DFT results

r²SCAN run on KTlTe₂ (potassium thallium telluride) [No. 140] finished: heat of formation = -0.67 eV per atom
GGA-PBEsol run on Mg₂PdO₄ (magnesium palladium oxide) [No. 65] finished: harmonic mean of the directional hole effective masses = 1.885 m_e, polycrystalline shear modulus in the Voigt-Reuss-Hill approximation = 72.25 GPa, polycrystalline Young's modulus (Hill) = 179.5 GPa, Poisson's ratio (Voigt–Reuss–Hill average) = 0.242, longitudinal wave velocity of the polycrystalline aggregate = 6.673 km s⁻¹
r²SCAN run on Na2MgSnSe4 [I-4], at 1 GPa finished: volumetric strain = -5.428 %
GGA-PBEsol run on TiMo2Si2C5 [P3m1] (remark: without LO-TO splitting) finished: highest-frequency Γ mode without LO–TO splitting = 781 cm-1